* AgScS2 (P-3m1), element: Ag: r2SCAN+rVV10, harmonic r2SCAN+vdW rms vibrational amplitude of Ag per Cartesian direction at 298 K 0.175 angstrom